First-principles data

formula	symmetry	system	method	result
BaCaTi2O6	Amm2	-	r²SCAN	lattice constant a 7.797 Å; b 5.580 Å; c-axis length 5.634 Å
InGaAlBSb$_{4}$ (010) surface	Cm	slab thickness = 4.3 Å	GGA-PBE	⟨d$_{NN}$⟩ 2.455 Å; separation of the film's two opposite outermost atomic planes 3.865 Å; smallest interatomic separation 2.210 Å
Sn3Si5	Pm	-	GGA-PBE	G$_{VRH}$ 34.82 GPa; VRH-averaged elastic modulus E 87.26 GPa; ν (Hill average) 0.253; Vickers hardness (empirical model) 5.258 GPa
TiSn$_{3}$S$_{8}$	R$\bar{3}$m	$\mathrm{Sb_{Sn}}$ defect, 1-in-12 replacement	r2SCAN+rVV10	calculated largest gap near E$_{F}$ 0.510 eV; calculated electronic gap between occupied and empty levels 0.000 eV
Li3N	P6/mmm	Cd substituting for Li (6-fold site), 1 in 24	GGA-PBEsol	lattice constant a 3.684 Å; c-axis length 3.867 Å; ⟨d$_{NN}$⟩ (dopant site, 6-fold coordination) 2.275 Å; relative variation of the volume per atom 4.810 %
TaMoCuAl$_{5}$	P4/mmm	$\mathrm{Sn_{Al}}$ defect (next to 6 Al, 2 Cu, 2 Mo and 2 Ta), 1-in-20 replacement	GGA-PBEsol	D(E) averaged from about 0.4 eV below to about 0.4 eV above E$_{F}$ 0.310 states/eV per atom
VSiC$_{2}$ (11$\bar{2}$0) surface	P3m1	slab thickness = 7.8 Å	LDA	work function Φ 4.66 eV
β-SiC (110) surface	-	hydrogen-terminated film, 4.6 Å thick	PBE0@PBE	ionisation energy 6.24 eV